First-principles data

Crystal  System  Functional  Remark  Result
O vacancy decorated with NH near the interface of amorphous SiO₂ on amorphous InGaZnO₄  1.3 Å into the amorphous InGaZnO4 from interface 1  HSE  one site in one model; a lower structure may be missing; not checked against measurements  binding energy (positive if bound) relative to a free NH radical (Fermi level at mid-gap of amorphous InGaZnO4) 1.97 eV; binding energy (positive if bound) relative to a free NH radical (Fermi level at the CBM of amorphous InGaZnO4) 4.59 eV
O vacancy decorated with NH near the interface of amorphous HfO₂ on amorphous In₂O₃  0.6 Å into the amorphous In2O3 from interface 1  r²SCAN  one site in one model; a lower structure may be missing; not checked against measurements  binding energy (positive if bound) relative to a free NH radical (Fermi level at the CBM of amorphous In2O3) 3.25 eV